DFT results

cubic Cu in Fm-3m, no. 225, Mn_Cu + H_i defect complex, 4.01 Å pair in a 108-site cell, 1 host atom common to both first shells, H–Cu coordination number 6 | RPBE on rescaled r²SCAN geometries (remark: not checked against measurements) | Eb (positive if bound) 0.015 eV
Sr adatom on a free-standing 1T-SnS2 monolayer containing a single top-layer S vacancy | HSE06+rVV10 on r²SCAN+rVV10 geometries (remark: the same calculation in r2SCAN+rVV10 missed its lab check) | binding energy at the most stable site, relative to the free atom (positive = bound) 5.08 eV | energy at the most stable site relative to an adatom on the pristine sheet -1.32 eV
one Mn atom on free-standing pristine graphene, at 4% biaxial tension | HSE06+rVV10 on r²SCAN+rVV10 geometries (remark: the same calculation in r2SCAN+rVV10 missed its lab check; may not be converged) | binding energy at the most stable site, relative to the free atom (positive = bound) 0.38 eV | penetration transition-state energy vs. free atom 5.58 eV
one Pt atom on free-standing pristine monolayer 1T-ZrS2 | RPBE on r²SCAN+rVV10 geometries (remark: the same calculation in r2SCAN+rVV10 missed its lab check) | binding energy at the most stable site, relative to the free atom (positive = bound) 3.97 eV
one Li atom on free-standing graphene with a four-atom hole (one C and its three neighbours) | rev-vdW-DF2 on r²SCAN+rVV10 geometries (remark: the same calculation in r2SCAN+rVV10 missed its lab check) | binding energy at the most stable site, relative to the free atom (positive = bound) 2.74 eV | penetration transition-state energy vs. free atom -2.63 eV | energy at the most stable site relative to an adatom on the pristine sheet -1.43 eV | ΔETS for passing through the sheet (ref. adatom on pristine sheet) -1.32 eV
lone aluminum atom on a free-standing one-layer 1T-HfS2 membrane with two S vacancies, one in each face and as near each other as possible | r²SCAN+rVV10 (remark: this method missed its lab check) | binding energy at the most stable site, relative to the free atom (positive = bound) 2.91 eV | penetration transition-state energy vs. free atom -2.02 eV | energy at the most stable site relative to bulk Al 0.83 eV | energy change on moving one Al atom from the bulk to the transition state for crossing the sheet 1.71 eV | energy at the most stable site relative to an adatom on the pristine sheet -0.56 eV | ΔETS for passing through the sheet (ref. adatom on pristine sheet) 0.32 eV
one Au atom on free-standing pristine monolayer 1H-WSe2 | rev-vdW-DF2 on r²SCAN+rVV10 geometries (remark: the same calculation in r2SCAN+rVV10 missed its lab check) | binding energy at the most stable site, relative to the free atom (positive = bound) 0.86 eV | penetration transition-state energy vs. free atom 3.69 eV
Zr adatom on a free-standing 1T-SnS2 monolayer containing a single top-layer S vacancy | HSE06+rVV10 on r²SCAN+rVV10 geometries (remark: the same calculation in r2SCAN+rVV10 missed its lab check; a lower state that displaces an atom of the sheet isn't counted) | binding energy at the most stable site, relative to the free atom (positive = bound) 9.16 eV | energy at the most stable site relative to an adatom on the pristine sheet -3.00 eV
one Rh atom adsorbed on 6% biaxially tensile-strained free-standing pristine monolayer 1H-MoS2 | r²SCAN+rVV10 (remark: this method missed its lab check) | binding energy at the most stable site, relative to the free atom (positive = bound) 3.70 eV | penetration transition-state energy vs. free atom -2.35 eV | energy at the most stable site relative to bulk Rh 2.08 eV | energy change on moving one Rh atom from the bulk to the transition state for crossing the sheet 3.44 eV
Ga (single atom) / free-standing pristine 1L 1H-TaS2 | rev-vdW-DF2 (remark: the same calculation in r2SCAN+rVV10 missed its lab check) | binding energy at the most stable site, relative to the free atom (positive = bound) 3.24 eV | penetration transition-state energy vs. free atom 1.44 eV | energy at the most stable site relative to bulk Ga -0.57 eV | energy change on moving one Ga atom from the bulk to the transition state for crossing the sheet 4.10 eV
lone zinc adatom on suspended monolayer 1H-MoSe2 with one Mo vacancy and its entire first Se coordination shell of six atoms also vacant | rev-vdW-DF2 on r²SCAN+rVV10 geometries (remark: the same calculation in r2SCAN+rVV10 missed its lab check; the empty opening is metastable) | binding energy at the most stable site, relative to the free atom (positive = bound) 2.89 eV | energy at the most stable site relative to an adatom on the pristine sheet -2.74 eV
one Li atom on free-standing monolayer h-BN with a 21.8° tilt boundary of pentagons and heptagons, with N-N bonds | RPBE on r²SCAN+rVV10 geometries (remark: the same calculation in r2SCAN+rVV10 missed its lab check) | binding energy at the most stable site, relative to the free atom (positive = bound) 0.99 eV | penetration transition-state energy vs. free atom 1.31 eV | energy at the most stable site relative to an adatom on the pristine sheet -1.05 eV | ΔETS for passing through the sheet (ref. adatom on pristine sheet) 1.25 eV